Calculations on Al on one Ru site paired with Cl displaced from the center of a second, vacant Ru site in ruthenium (P63/mmc) (supercell of 96 sites, pair distance 2.88 Å, ideal sites 2.71 Å apart, 1 shared host neighbour, Cl with 3 neighbouring Ru) with r²SCAN yield a shortest Cl-Ru distance of 2.30 Å and a displacement of Cl off the lattice site of 0.54 Å.